We ran r²SCAN on Pt diffusion in bulk hcp Ru (remark: this method missed its lab check) and found that its migration energy of the substitutional platinum–ruthenium vacancy complex is 2.43 eV.